Simulation summary

hydrogen at 25 °C in palladium with 100 vacancies per million lattice sites by DFT-PBE -> migration barrier 0.251 eV, trap-site binding energy 0.150 eV